rev-vdW-DF2//r2SCAN+rVV10 gives XeF2 adsorbed on bare α-quartz SiO2(0001) with siloxane-bridge termination (not dissociated, surface concentration 0.70E14 cm-2) (remark: not checked against measurements) an adsorbate binding energy E_b (more negative = stronger binding) of -0.27 eV.

RPA+rSE@PBEsol//r2SCAN+rVV10 predicts that AlMe3 adsorbed on Si(100)-(2×1), with one NH2 and one H on each dimer, and every NH2 on the same side of the row (coverage 0.85 per nm², intact) (remark: not checked against measurements; counts from the monomer, though the vapour can be largely dimers) has an adsorbate binding energy E_b (more negative = stronger binding) of -1.36 eV.

r2SCAN+rVV10//rev-vdW-DF2 predicts that Zn(C2H5)(acac) adsorbed on Ru(0001) (acac: acetylacetonate) (remark: the same calculation in rev-vdW-DF2 missed its lab check) has an adsorption energy ΔE_ads (exothermic negative) of -3.25 eV and a formation energy w.r.t. Zn(s) + CH4(g) + H2O(g) + H2(g) of 4.63 eV.

vdW-DF2 predicts that HCOOH adsorbed on the clean Mo(110) surface (not dissociated, surface concentration 0.89E14 cm-2) (remark: the same calculation in r2SCAN+rVV10 missed its lab check) has an adsorbate binding energy E_b (more negative = stronger binding) of -1.20 eV.